{"formula": "S vacancy with added 2 F near the interface of amorphous SiO2 on monolayer MoS2", "case": "located in the single layer of MoS2, 1.5 Å off interface #1", "xc": "r2SCAN+rVV10", "remark": "one site in one model; includes a wider rearrangement of the stack; a broken-symmetry spin state; the defect moves or rebonds away from this site; not checked against measurements", "binding energy (positive if bound) relative to 2 separate atoms of interstitial F 0.3 Å into the amorphous SiO2 (Fermi level at the CBM of monolayer MoS2) [eV]": 0.22}